Simulation summary

hydroxylated α-Al2O3(0001) slab carrying 15.3 bridging OH groups per square nanometer of surface, I atom (bonded to Zr; accepting 2 H bonds from O; one of 4 alike) of intact adsorbed ZrI4, surface coverage 0.73 nm⁻²
functional: PBEsol ΔSCF on r2SCAN+rVV10 geometries
remark: its lab check passed, but had no case like this
I 3d5/2 core-electron binding energy (CEBE) from the adsorbate-free substrate's vacuum level on a scale anchored to one measured line: 622.98 eV